[HSE06+D3] AgAuCl4 (C2/m), +4.5% uniaxial strain along [001], other dimensions held: calculated smallest direct gap = 2.317 eV, strain energy = 3.291 meV/atom, tension-positive uniaxial stress = 0.927 GPa
[vdW-DF3-opt2] SrAg₂GeS₃Se (No. 3) (remark: doubtful: it includes the strain energy of another functional's geometry): total energy with respect to the P1-ordered phase = 1.223 meV/atom
[DFT-r2SCAN] ordered Ca₃Sn₀.₅Si₀.₅O (No. 123): bulk modulus B_0 = 63 GPa
[DFT-r2SCAN] ReIr₃ (No. 194): cell volume per atom = 14.3 Å3/atom
[rev-vdW-DF2] 2H-WSe₂ (No. 194): calculated bandgap = 0.94 eV; vs expt.: band gap 1.22 eV (indirect)
[DFT-r2SCAN] ordered In₂Se₀.₅S₀.₅ (No. 166): density of electronic states g(E) within roughly 0.4 eV on either side of the Fermi level = 0.312 states/eV per atom
[DFT-PBEsol] cubic perovskite BaNpO₃: lattice parameter a = 4.366 Å, ρ = 8.427 g/cm3, mean nearest-neighbour (NN) spacing = 2.364 Å; vs expt.: a = 4.357 Å (cubic perovskite)
[DD-RSH-CAM] VAsO₅ (No. 129): photon energy at which the absorption coefficient reaches 10 μm⁻¹ = 5.627 eV, R(589 nm) = 10.21 %, index of refraction at 589 nm = 1.939, optical constant k at λ = 589 nm = 0.000, index of refraction at 193 nm = 2.678, optical constant k at λ = 193 nm = 0.986
[r²SCAN50+SOC] CuAgSbO₃ (No. 7), 5 GPa: calculated smallest direct gap = 5.669 eV
[SevenNet-0 (machine-learned potential)] Hf₄BC₃ (No. 221): bulk modulus B_0 = 240 GPa
[DFT-PBEsol] ordered PtSe₀.₁₂₅S₀.₈₇₅ (No. 1), +1.6% uniaxial deformation along [010], cell otherwise fixed: strain energy = 2.932 meV/atom, tension-positive uniaxial stress = 3.484 GPa
[DFT-PBEsol] Fe₄CoSn₄ (No. 87): net magnetization = 1.02 Bohr magnetons per atom